DFT results

Formula; Symmetry; Method; Result
GaPd₂Zr₂Sb; I4̄2d, #122; DFT (r2SCAN); "mean Bader atomic volume of zirconium 15.2 Å3; mean Bader atomic volume of palladium 22.8 Å3; mean Bader atomic volume of gallium 19.9 Å3; mean Bader atomic volume of antimony 26.9 Å3"
SnAg₂La; P6₃/mmc, #194; DFT (r2SCAN); "mean Bader atomic volume of lanthanum 22.8 Å3; mean Bader atomic volume of silver 22.6 Å3; mean Bader atomic volume of tin 28.6 Å3"
CaTl₂P₄O₁₂; I4̄, #82; DFT (r2SCAN); "mean Bader atomic volume of thallium 27.1 Å3; mean Bader atomic volume of calcium 12.2 Å3; mean Bader atomic volume of phosphorus 3.0 Å3; mean Bader atomic volume of oxygen 15.9 Å3"
Fe₂AsTe₃; Pm, #6; DFT (r2SCAN); "mean Bader atomic volume of iron 12.0 Å3; mean Bader atomic volume of arsenic 21.4 Å3; mean Bader atomic volume of tellurium 25.5 Å3"
GaRhZr₆; R3̄, #148; DFT (r2SCAN); "mean Bader atomic volume of zirconium 18.5 Å3; mean Bader atomic volume of rhodium 27.6 Å3; mean Bader atomic volume of gallium 24.9 Å3"
C₁₂H₂₄Cl₂CuMn₂N₄O₈; P1̄, #2; r2SCAN+rVV10; mean Bader atomic volume of chlorine 32.6 Å3
Sn₂MgY₂; Immm, #71; DFT (r2SCAN); "mean Bader atomic volume of yttrium 19.1 Å3; mean Bader atomic volume of magnesium 9.9 Å3; mean Bader atomic volume of tin 42.4 Å3"
GaSb; R3̄m, #166; r2SCAN+rVV10; "mean Bader atomic volume of gallium 21.5 Å3; mean Bader atomic volume of antimony 35.8 Å3"
C6Te2F12; P21/c; r2SCAN+rVV10; "mean Bader atomic volume of carbon 4.9 Å3; mean Bader atomic volume of tellurium 35.9 Å3; mean Bader atomic volume of fluorine 14.2 Å3"
Al₆VZr; P4/mmm, #123; DFT (r2SCAN); "mean Bader atomic volume of zirconium 16.2 Å3; mean Bader atomic volume of vanadium 15.0 Å3; mean Bader atomic volume of aluminum 16.1 Å3"
KAgF4; I4/mcm; DFT (r2SCAN); "mean Bader atomic volume of potassium 18.5 Å3; mean Bader atomic volume of silver 15.0 Å3; mean Bader atomic volume of fluorine 15.9 Å3"
Pt₄Ti₃Si₄; Immm, #71; DFT (r2SCAN); "mean Bader atomic volume of titanium 10.8 Å3; mean Bader atomic volume of platinum 21.5 Å3; mean Bader atomic volume of silicon 12.2 Å3"
Ga₂Cu₃Ca; Cmcm, #63; DFT (r2SCAN); "mean Bader atomic volume of calcium 14.7 Å3; mean Bader atomic volume of copper 17.1 Å3; mean Bader atomic volume of gallium 17.0 Å3"
Zn₂Cu₂IrNi₂; C2/m, #12; DFT (r2SCAN); "mean Bader atomic volume of nickel 11.0 Å3; mean Bader atomic volume of iridium 17.3 Å3; mean Bader atomic volume of copper 11.6 Å3; mean Bader atomic volume of zinc 11.0 Å3"
Pu₂NpK₃Se₆; C2/m, #12; r2SCAN+rVV10; "mean Bader atomic volume of potassium 21.5 Å3; mean Bader atomic volume of neptunium 22.3 Å3; mean Bader atomic volume of plutonium 21.9 Å3; mean Bader atomic volume of selenium 38.5 Å3"
NiLuGe₂; Cmcm, #63; DFT (r2SCAN); "mean Bader atomic volume of lutetium 15.0 Å3; mean Bader atomic volume of nickel 14.3 Å3; mean Bader atomic volume of germanium 19.2 Å3"
Al₄ZnCu₃Sr₂; P4̄m2, #115; DFT (r2SCAN); "mean Bader atomic volume of strontium 18.6 Å3; mean Bader atomic volume of copper 25.0 Å3; mean Bader atomic volume of zinc 22.7 Å3; mean Bader atomic volume of aluminum 15.0 Å3"
K₄OBrCl; Cmcm, #63; r2SCAN+rVV10; "mean Bader atomic volume of potassium 22.1 Å3; mean Bader atomic volume of oxygen 19.3 Å3; mean Bader atomic volume of bromine 48.5 Å3; mean Bader atomic volume of chlorine 43.3 Å3"
Ce7BBr12; R-3; r2SCAN+U; "mean Bader atomic volume of cerium 23.5 Å3; mean Bader atomic volume of boron 25.0 Å3; mean Bader atomic volume of bromine 40.5 Å3"
RbHS₂O₇; P2₁/c, #14; DFT (r2SCAN); "mean Bader atomic volume of rubidium 26.4 Å3; mean Bader atomic volume of hydrogen 1.3 Å3; mean Bader atomic volume of sulfur 3.9 Å3; mean Bader atomic volume of oxygen 17.6 Å3"
SnMnCu₂Te₂Se₂; C2, #5; r2SCAN+rVV10; "mean Bader atomic volume of copper 16.1 Å3; mean Bader atomic volume of manganese 16.3 Å3; mean Bader atomic volume of tin 24.0 Å3; mean Bader atomic volume of tellurium 37.3 Å3; mean Bader atomic volume of selenium 30.4 Å3"
GeSF₂; Pnna, #52; r2SCAN+rVV10; "mean Bader atomic volume of germanium 9.8 Å3; mean Bader atomic volume of sulfur 30.5 Å3; mean Bader atomic volume of fluorine 16.2 Å3"
Au₁₂Pd₅La₂; R3̄m, #166; DFT (r2SCAN); "mean Bader atomic volume of lanthanum 21.5 Å3; mean Bader atomic volume of palladium 16.2 Å3; mean Bader atomic volume of gold 19.8 Å3"
Sc11Ni4Zn9; Cmmm; DFT (r2SCAN); "mean Bader atomic volume of scandium 11.9 Å3; mean Bader atomic volume of nickel 19.3 Å3; mean Bader atomic volume of zinc 23.0 Å3"
GaInO₂; R3̄m, #166; DFT (r2SCAN); "mean Bader atomic volume of indium 19.3 Å3; mean Bader atomic volume of gallium 7.1 Å3; mean Bader atomic volume of oxygen 12.1 Å3"
CsTl2Bi2Cl9; P-3m1; r2SCAN+rVV10; "mean Bader atomic volume of cesium 39.4 Å3; mean Bader atomic volume of thallium 35.3 Å3; mean Bader atomic volume of bismuth 19.6 Å3; mean Bader atomic volume of chlorine 32.6 Å3"
GaPt₁₂Y₃; P4/mmm, #123; DFT (r2SCAN); "mean Bader atomic volume of yttrium 12.1 Å3; mean Bader atomic volume of platinum 18.3 Å3; mean Bader atomic volume of gallium 10.5 Å3"
WNaCs₂Cl₆; Fm3̄m, #225; r2SCAN+U+rVV10; "mean Bader atomic volume of cesium 36.2 Å3; mean Bader atomic volume of sodium 8.7 Å3; mean Bader atomic volume of tungsten 14.7 Å3; mean Bader atomic volume of chlorine 30.4 Å3"
Mg₂La₃Ca₂; Cmmm, #65; DFT (r2SCAN); "mean Bader atomic volume of calcium 27.3 Å3; mean Bader atomic volume of lanthanum 35.7 Å3; mean Bader atomic volume of magnesium 42.8 Å3"
Ru₃CrTa₄; P4/mmm, #123; DFT (r2SCAN); "mean Bader atomic volume of tantalum 14.1 Å3; mean Bader atomic volume of chromium 12.7 Å3; mean Bader atomic volume of ruthenium 18.1 Å3"
Pd₆NiFe; P4/mmm, #123; DFT (r2SCAN); "mean Bader atomic volume of iron 10.6 Å3; mean Bader atomic volume of nickel 11.3 Å3; mean Bader atomic volume of palladium 15.4 Å3"
Nb₂BAs; P6₃/mmc, #194; DFT (r2SCAN); "mean Bader atomic volume of niobium 13.2 Å3; mean Bader atomic volume of boron 12.9 Å3; mean Bader atomic volume of arsenic 20.3 Å3"